Computed values

- Tl2HgO2 (P21/c): r²SCAN+rVV10 Tl 6s orbital occupancy per atom 1.6, occupied Tl 6s band center relative to the valence band maximum -3.68 eV, Tl 6p orbital occupancy per atom 0.9, occupied Tl 6p band center relative to the valence band maximum -2.99 eV, Hg 5d orbital occupancy per atom 9.6, occupied Hg 5d band center relative to the valence band maximum -6.67 eV
- Mn2FeAlO6 (P1): r²SCAN+U O 2p orbital occupancy per atom 5.1, occupied O 2p band center relative to the valence band maximum -4.23 eV
- NaAlI4 (Pnma): r²SCAN+rVV10 Al 3p orbital occupancy per atom 1.8, I 5p orbital occupancy per atom 5.3, occupied I 5p band center relative to the valence band maximum -1.36 eV
- YRuIrGa2 (I-4m2): r²SCAN Ga 4s orbital occupancy per atom 1.1, gallium 4s band centre (filled states only, Fermi level at zero) -7.13 eV, Ga 4p orbital occupancy per atom 2.3, gallium 4p band centre (filled states only, Fermi level at zero) -3.07 eV
- MnTiO3-I: r²SCAN+U Mn 3d orbital occupancy per atom 5.1, occupied Mn 3d band center relative to the valence band maximum -2.34 eV, Ti 3d orbital occupancy per atom 1.9, occupied Ti 3d band center relative to the valence band maximum -4.08 eV, O 2p orbital occupancy per atom 5.0, occupied O 2p band center relative to the valence band maximum -3.55 eV
- La2RhPt3Ge4 (P-4m2): r²SCAN Pt 5d orbital occupancy per atom 8.9, platinum 5d band centre (filled states only, Fermi level at zero) -4.10 eV, Ge 4s orbital occupancy per atom 1.4, germanium 4s band centre (filled states only, Fermi level at zero) -9.22 eV, Ge 4p orbital occupancy per atom 2.7, germanium 4p band centre (filled states only, Fermi level at zero) -3.77 eV
- La2YPdPt2Sn3 (Amm2): r²SCAN Sn 5p orbital occupancy per atom 2.8, tin 5p band centre (filled states only, Fermi level at zero) -2.92 eV
- Y3Au2Ga7 (Cmmm): r²SCAN Y 4d orbital occupancy per atom 2.1, yttrium 4d band centre (filled states only, Fermi level at zero) -2.54 eV, Au 5d orbital occupancy per atom 9.5, gold 5d band centre (filled states only, Fermi level at zero) -5.74 eV, Ga 4s orbital occupancy per atom 1.1, gallium 4s band centre (filled states only, Fermi level at zero) -6.69 eV
- Gd3AgSnS7 (P63): r²SCAN Ag 4d orbital occupancy per atom 9.8, occupied Ag 4d band center relative to the valence band maximum -3.58 eV, Gd 5d orbital occupancy per atom 1.8, Gd 4f orbital occupancy per atom 7.1, occupied Gd 4f band center relative to the valence band maximum -4.70 eV, Sn 5s orbital occupancy per atom 1.2
- Rh2WIn (P4/mmm): r²SCAN Rh 4d orbital occupancy per atom 8.3, rhodium 4d band centre (filled states only, Fermi level at zero) -3.05 eV, W 5d orbital occupancy per atom 4.7, tungsten 5d band centre (filled states only, Fermi level at zero) -3.10 eV, In 5s orbital occupancy per atom 1.0, indium 5s band centre (filled states only, Fermi level at zero) -7.00 eV
- Hf2MnPt (P4/mmm): r²SCAN Hf 5d orbital occupancy per atom 3.1, hafnium 5d band centre (filled states only, Fermi level at zero) -2.66 eV, Mn 3d orbital occupancy per atom 5.7, manganese 3d band centre (filled states only, Fermi level at zero) -2.25 eV, Pt 5d orbital occupancy per atom 8.8, platinum 5d band centre (filled states only, Fermi level at zero) -4.40 eV
- Ag2Cr2O7 (C2/m): r²SCAN Ag 4d orbital occupancy per atom 9.7, occupied Ag 4d band center relative to the valence band maximum -1.75 eV, Cr 3d orbital occupancy per atom 3.9, occupied Cr 3d band center relative to the valence band maximum -4.84 eV, O 2p orbital occupancy per atom 4.7, occupied O 2p band center relative to the valence band maximum -3.72 eV